a-InGaZnO4 (cooling rate 270 K/ps), Zn atom (neighbours O at 1.92, 2.02, 2.02 and 2.10 Å; nearest metal Zn at 2.79 Å; 4.15 Å from the defect) at interstitial H (charge 0; as H on metal; nearest metals Zn at 1.7 Å, Ga at 2.4 Å, Zn at 2.5 Å, Ga at 2.8 Å and In at 3.0 Å); LAK on r2SCAN geometries (remark: a learned potential made the glass; the structure isn't a minimum in HSE06; this form is never the stable one in HSE06); integrated s spin density within the atom's PAW sphere: -0.001 electrons; p-projected spin density integrated over the atomic PAW sphere: 0.002 electrons; d contribution to the atomic spin moment inside the PAW sphere: 0.007 electrons
amorphous phase of In-Ga-Zn-O with 1:1:2 cation stoichiometry, H atom (neighbours Zn at 1.70 Å (which has 3 O), Zn at 1.86 Å (4 O); nearest O at 2.51 and 2.54 Å; H at 2.27 Å) with the most spin in its sphere at an O vacancy holding two H (charge +1; as two H on metals; the missing O was bonded to 1 Ga and 2 Zn; nearest metals Ga at 1.9 Å, Zn at 2.0 Å, Zn at 2.2 Å, Zn at 3.2 Å and Ga at 3.3 Å); r²SCAN (remark: a learned potential made the glass; the structure isn't a minimum in HSE06; this form is never the stable one in HSE06); integrated s spin density within the atom's PAW sphere: 0.173 electrons
amorphous phase of In-Ga-Zn-O with 2:1:1 cation stoichiometry, O atom (neighbours Zn at 1.93 Å (which has 4 O), In at 2.13 Å (5 O), In at 2.22 Å (6 O), In at 2.61 Å (5 O); 2.62 Å from the defect) at an O vacancy (charge +1; the missing O was bonded to 2 In and 2 Zn; nearest metals Zn at 1.8 Å, Zn at 1.9 Å, In at 2.0 Å, In at 2.4 Å and Ga at 3.7 Å); r²SCAN (remark: a learned potential made the glass; it may ionize in a larger cell; this form is never the stable one in HSE06); integrated s spin density within the atom's PAW sphere: 0.010 electrons; p-projected spin density integrated over the atomic PAW sphere: 0.058 electrons
Ga-Zn-O in the amorphous phase (Ga:Zn at. ratio 1:2), Zn atom (neighbours O at 1.89, 2.01, 2.07 and 2.14 Å; nearest metal Zn at 2.79 Å; 2.21 Å from the defect) at an O vacancy (charge +1; the missing O was bonded to 2 Ga and 1 Zn; nearest metals Ga at 1.7 Å, Ga at 1.7 Å, Zn at 2.2 Å, Zn at 2.7 Å and Zn at 3.6 Å); r²SCAN (remark: a learned potential made the glass; this form is never the stable one in HSE06); integrated s spin density within the atom's PAW sphere: -0.001 electrons; p-projected spin density integrated over the atomic PAW sphere: 0.002 electrons; d contribution to the atomic spin moment inside the PAW sphere: 0.007 electrons
Ga-Zn-O in the amorphous phase (Ga:Zn at. ratio 5:1), Zn atom (neighbours O at 1.92, 1.92, 2.01 and 2.14 Å; H at 1.86 Å; nearest metal Ga at 2.88 Å; 1.86 Å from the defect) at interstitial H (charge 0; as H on metal; nearest metals Zn at 1.9 Å, Ga at 1.9 Å, Ga at 2.2 Å, Ga at 2.9 Å and Zn at 2.9 Å); LAK on r2SCAN geometries (remark: a learned potential made the glass; this form is never the stable one in HSE06); integrated s spin density within the atom's PAW sphere: -0.005 electrons; p-projected spin density integrated over the atomic PAW sphere: -0.004 electrons; d contribution to the atomic spin moment inside the PAW sphere: 0.043 electrons
Ga-Zn-O in the amorphous phase (Ga:Zn at. ratio 1:1), Ga atom (neighbours O at 1.83, 1.86, 1.86 and 1.87 Å; nearest metal Zn at 2.90 Å; 2.58 Å from the defect) at interstitial H (charge 0; as H on metal; nearest metals Zn at 1.7 Å, Zn at 2.4 Å, Ga at 2.6 Å, Zn at 2.9 Å and Ga at 3.0 Å); HSE06 on r2SCAN geometries (remark: a learned potential made the glass; this form is never the stable one in HSE06); integrated s spin density within the atom's PAW sphere: -0.001 electrons; p-projected spin density integrated over the atomic PAW sphere: -0.002 electrons; d contribution to the atomic spin moment inside the PAW sphere: 0.000 electrons
amorphous In-Ga-Zn oxide (In:Ga:Zn = 1:3:2), In atom (neighbours O at 2.11, 2.18, 2.18, 2.22, 2.23 and 2.26 Å; nearest metal Ga at 3.06 Å; 4.13 Å from the defect) at interstitial H (charge 0; as H on metal; nearest metals Zn at 1.7 Å, Zn at 1.9 Å, Zn at 2.7 Å, In at 2.8 Å and Zn at 2.8 Å); r²SCAN (remark: a learned potential made the glass; this form is never the stable one in HSE06); integrated s spin density within the atom's PAW sphere: -0.001 electrons; p-projected spin density integrated over the atomic PAW sphere: 0.000 electrons; d contribution to the atomic spin moment inside the PAW sphere: 0.001 electrons
In-Ga-O in the amorphous phase (In:Ga at. ratio 1:2), In atom (neighbours O at 2.05, 2.12, 2.13, 2.13 and 2.32 Å; nearest metal In at 3.35 Å; 3.89 Å from the defect) at an O vacancy holding one H (charge 0; as H on metal; the missing O was bonded to 3 In and 1 Ga; nearest metals Ga at 1.8 Å, In at 2.2 Å, In at 2.4 Å, In at 2.8 Å and Ga at 3.0 Å); LAK on r2SCAN geometries (remark: a learned potential made the glass; this form is never the stable one in HSE06); integrated s spin density within the atom's PAW sphere: 0.002 electrons; p-projected spin density integrated over the atomic PAW sphere: 0.002 electrons; d contribution to the atomic spin moment inside the PAW sphere: 0.000 electrons
In-Ga-O in the amorphous phase (In:Ga at. ratio 1:5), O atom (neighbours Ga at 1.83 Å (which has 4 O), Ga at 1.90 Å (5 O), Ga at 1.98 Å (6 O); 2.98 Å from the defect) at an O vacancy holding two H (charge +1; as H2; the missing O was bonded to 3 Ga; nearest metals Ga at 2.2 Å, Ga at 2.2 Å, Ga at 2.5 Å, In at 3.5 Å and Ga at 3.7 Å); r²SCAN (remark: a learned potential made the glass; it may ionize in a larger cell; this form is never the stable one in HSE06); integrated s spin density within the atom's PAW sphere: 0.006 electrons; p-projected spin density integrated over the atomic PAW sphere: 0.028 electrons
In-Zn-O in the amorphous phase (In:Zn at. ratio 1:3), O atom (neighbours In at 2.11 Å (which has 5 O), Zn at 2.12 Å (4 O), In at 2.17 Å (5 O), In at 2.20 Å (6 O); 2.89 Å from the defect) at an O vacancy (charge +1; the missing O was bonded to 2 In and 2 Zn; nearest metals In at 2.0 Å, Zn at 2.4 Å, In at 2.5 Å, Zn at 2.7 Å and Zn at 2.8 Å); LAK on r2SCAN geometries (remark: a learned potential made the glass; it may ionize in a larger cell; this form is never the stable one in HSE06); integrated s spin density within the atom's PAW sphere: 0.007 electrons; p-projected spin density integrated over the atomic PAW sphere: 0.054 electrons
amorphous phase of In-Ga-Zn-O with 2:3:1 cation stoichiometry, O atom (neighbours Ga at 1.93 Å (which has 3 O), Zn at 1.97 Å (4 O), Ga at 2.05 Å (5 O), In at 2.25 Å (5 O); 2.41 Å from the defect) at an O vacancy holding one H (charge 0; as H on metal; the missing O was bonded to 1 In and 2 Ga; nearest metals Ga at 1.8 Å, Ga at 1.9 Å, In at 2.2 Å, Ga at 3.5 Å and Ga at 3.8 Å); LAK on r2SCAN geometries (remark: a learned potential made the glass; this form is never the stable one in HSE06); integrated s spin density within the atom's PAW sphere: 0.005 electrons; p-projected spin density integrated over the atomic PAW sphere: 0.039 electrons
amorphous phase of In-Ga-Zn-O with 2:1:3 cation stoichiometry, H atom (neighbours Ga at 1.55 Å (which has 3 O), Zn at 1.98 Å (4 O); nearest O at 2.41 and 2.62 Å) at an O vacancy holding one H (charge 0; as H on metal; the missing O was bonded to 2 In, 1 Ga and 1 Zn; nearest metals In at 1.7 Å, In at 1.8 Å, Ga at 2.5 Å, Zn at 2.6 Å and Zn at 3.2 Å); HSE06 on r2SCAN geometries (remark: a learned potential made the glass; this form is never the stable one in HSE06); integrated s spin density within the atom's PAW sphere: 0.009 electrons
amorphous In-Ga-Zn oxide (In:Ga:Zn = 1:1:4), H atom (neighbours Zn at 1.77 Å (which has 4 O), Zn at 2.02 Å (4 O), In at 2.41 Å (5 O); nearest O at 2.36 and 2.50 Å) at interstitial H (charge 0; as H on metal; nearest metals Zn at 1.8 Å, Zn at 2.0 Å, In at 2.4 Å, Zn at 2.6 Å and In at 3.0 Å); LAK on r2SCAN geometries (remark: a learned potential made the glass; the structure isn't a minimum in HSE06; this form is never the stable one in HSE06); integrated s spin density within the atom's PAW sphere: 0.147 electrons
In-Zn-O in the amorphous phase (In:Zn at. ratio 1:2), H atom (neighbours Zn at 1.77 Å (which has 4 O), Zn at 1.81 Å (5 O), Zn at 1.94 Å (4 O); nearest O at 2.25 and 2.30 Å) with the most spin in its sphere at interstitial H (charge 0; as H on metal; nearest metals Zn at 1.8 Å, Zn at 1.8 Å, Zn at 1.9 Å, Zn at 2.8 Å and In at 3.2 Å); r²SCAN (remark: a learned potential made the glass; this form is never the stable one in HSE06); integrated s spin density within the atom's PAW sphere: 0.187 electrons
In-Zn-O in the amorphous phase (In:Zn at. ratio 1:1), In atom (neighbours O at 2.07, 2.16, 2.20, 2.24, 2.24 and 2.49 Å; nearest metal Zn at 2.89 Å; 3.56 Å from the defect) at interstitial H (charge 0; as H on metal; nearest metals Zn at 1.8 Å, Zn at 1.8 Å, In at 3.6 Å, In at 3.6 Å and Zn at 3.6 Å); r²SCAN (remark: a learned potential made the glass; this form is never the stable one in HSE06); integrated s spin density within the atom's PAW sphere: -0.001 electrons; p-projected spin density integrated over the atomic PAW sphere: -0.001 electrons; d contribution to the atomic spin moment inside the PAW sphere: 0.000 electrons
amorphous phase of In-Ga-Zn-O with 1:2:1 cation stoichiometry, O atom (neighbours Ga at 2.02 Å (which has 5 O), Zn at 2.05 Å (4 O), In at 2.14 Å (6 O), Zn at 2.15 Å (5 O); 2.64 Å from the defect) at interstitial H (charge 0; as H on metal; nearest metals Zn at 1.8 Å, Ga at 2.2 Å, In at 3.2 Å, In at 3.3 Å and Ga at 3.3 Å); LAK on r2SCAN geometries (remark: a learned potential made the glass; the structure isn't a minimum in HSE06; this form is never the stable one in HSE06); integrated s spin density within the atom's PAW sphere: 0.002 electrons; p-projected spin density integrated over the atomic PAW sphere: 0.059 electrons
amorphous In-Ga-Zn oxide (In:Ga:Zn = 3:2:1), In atom (neighbours O at 2.06, 2.07, 2.10, 2.10 and 2.48 Å; nearest metal Ga at 3.02 Å; 2.33 Å from the defect) at an O vacancy (charge +1; the missing O was bonded to 3 In and 1 Ga; nearest metals Ga at 1.5 Å, In at 1.9 Å, In at 2.3 Å, In at 2.9 Å and Ga at 3.7 Å); r²SCAN (remark: a learned potential made the glass; this form is never the stable one in HSE06); integrated s spin density within the atom's PAW sphere: -0.001 electrons; p-projected spin density integrated over the atomic PAW sphere: -0.001 electrons; d contribution to the atomic spin moment inside the PAW sphere: 0.003 electrons
amorphous phase of In-Ga-Zn-O with 3:1:2 cation stoichiometry, O atom (neighbours Zn at 2.00 Å (which has 4 O), Zn at 2.05 Å (4 O), In at 2.11 Å (5 O), In at 2.20 Å (5 O); 2.52 Å from the defect) at interstitial H (charge 0; as H on metal; nearest metals Zn at 1.9 Å, In at 2.1 Å, In at 2.4 Å, Zn at 2.8 Å and In at 3.3 Å); r²SCAN (remark: a learned potential made the glass; the structure isn't a minimum in HSE06; this form is never the stable one in HSE06); integrated s spin density within the atom's PAW sphere: 0.003 electrons; p-projected spin density integrated over the atomic PAW sphere: 0.093 electrons
Ga-Zn-O in the amorphous phase (Ga:Zn at. ratio 2:1), Zn atom (neighbours O at 1.99, 2.02 and 2.04 Å; H at 1.71 Å; nearest metal Zn at 2.90 Å; 1.71 Å from the defect) at an O vacancy holding one H (charge 0; as H on metal; the missing O was bonded to 2 Ga and 2 Zn; nearest metals Ga at 1.9 Å, Zn at 2.1 Å, Ga at 2.1 Å, Zn at 3.2 Å and Ga at 3.2 Å); HSE06 on r2SCAN geometries (remark: a learned potential made the glass; this form is never the stable one in HSE06); integrated s spin density within the atom's PAW sphere: 0.011 electrons; p-projected spin density integrated over the atomic PAW sphere: 0.011 electrons; d contribution to the atomic spin moment inside the PAW sphere: 0.004 electrons
amorphous phase of In-Ga-Zn-O with 1:4:1 cation stoichiometry, H atom (neighbours Ga at 1.65 Å (which has 3 O), Ga at 1.88 Å (3 O); nearest O at 2.63 and 2.76 Å) at an O vacancy holding one H (charge 0; as H on metal; the missing O was bonded to 2 Ga and 1 Zn; nearest metals Ga at 1.7 Å, Ga at 2.0 Å, Zn at 2.2 Å, Ga at 3.3 Å and Ga at 3.3 Å); HSE06 on r2SCAN geometries (remark: a learned potential made the glass; it may ionize in a larger cell; this form is never the stable one in HSE06); integrated s spin density within the atom's PAW sphere: 0.022 electrons
amorphous phase of In-Ga-Zn-O with 5:1:6 cation stoichiometry, In atom (neighbours O at 2.11, 2.12, 2.13, 2.16, 2.33 and 2.39 Å; nearest metal Zn at 3.03 Å; 4.4 Å from the defect) at an O vacancy (charge +1; the missing O was bonded to 2 In, 1 Ga and 1 Zn; nearest metals Ga at 1.8 Å, In at 2.0 Å, Zn at 2.4 Å, In at 2.7 Å and In at 3.6 Å); LAK on r2SCAN geometries (remark: a learned potential made the glass; this form is never the stable one in HSE06); integrated s spin density within the atom's PAW sphere: 0.004 electrons; p-projected spin density integrated over the atomic PAW sphere: 0.004 electrons; d contribution to the atomic spin moment inside the PAW sphere: 0.001 electrons
In-Zn-O in the amorphous phase (In:Zn at. ratio 1:5), Zn atom (neighbours O at 1.91, 1.99, 2.04 and 2.18 Å; H at 1.73 Å; nearest metal Zn at 2.84 Å; 1.73 Å from the defect) at interstitial H (charge 0; as H on metal; nearest metals Zn at 1.7 Å, Zn at 1.8 Å, Zn at 2.9 Å, Zn at 3.2 Å and Zn at 3.2 Å); r²SCAN (remark: a learned potential made the glass; this form is never the stable one in HSE06); integrated s spin density within the atom's PAW sphere: -0.005 electrons; p-projected spin density integrated over the atomic PAW sphere: -0.006 electrons; d contribution to the atomic spin moment inside the PAW sphere: 0.074 electrons
In-Ga-O in the amorphous phase (In:Ga at. ratio 1:1), In atom (neighbours O at 2.02, 2.07 and 2.16 Å; nearest metal In at 3.12 Å; 2.83 Å from the defect) with the most spin in its sphere at interstitial H (charge 0; as a hydroxyl; nearest metals Ga at 2.4 Å, Ga at 2.6 Å, In at 2.7 Å, In at 2.8 Å and Ga at 2.8 Å); HSE06 on r2SCAN geometries (remark: a learned potential made the glass; this form is never the stable one in HSE06); integrated s spin density within the atom's PAW sphere: 0.172 electrons; p-projected spin density integrated over the atomic PAW sphere: 0.113 electrons; d contribution to the atomic spin moment inside the PAW sphere: 0.004 electrons